Computed values

The reaction O-[C3H9Si]* + ZnEt2 → O-ZnEt* + [C3H9Si]Et (ZnEt2 = diethylzinc) at a full inhibitor layer of (dimethylamino)trimethylsilane (bound by SiMe3(NMe2) + H* → SiC3H9* + C2H7N; 2.5 per nm²), less one molecule per cell, on amorphous HfO₂ with 6.7 OH/nm² (surface cell area 1.19 nm², p = 10 Pa) was studied in transition-state theory on optB88-vdW//r2SCAN+rVV10 (remark: not checked against measurements; one patch of a glass that a learned potential made; with estimated vibrations), where its log10(net TOF / s⁻¹) at 150 °C, without competing reactions equals -15.6, its log10(net TOF / s⁻¹) at 250 °C, without competing reactions equals -12.7 and its log10(net TOF / s⁻¹) at 350 °C, without competing reactions equals -10.8.